Simulation summary

compound; system; method; remark; reacting Ru-N distance at the transition state [Å]; reacting Ru-C distance at the transition state [Å]
bare TiN(100); "reaction [C3H3N2]* + Ru(tmm)(CO)3 → [C3H3N2]Ru(tmm)(CO)2* + CO (Ru(tmm)(CO)3 = tricarbonyl(trimethylenemethane)ruthenium) at a full inhibitor layer of imidazole (bound by imidazole → C3H3N2* + ½ H2; 3.9 per nm²), less one molecule per cell,, 1.78 nm² cell"; r2SCAN+rVV10; an unconfirmed saddle; 2.78; 2.48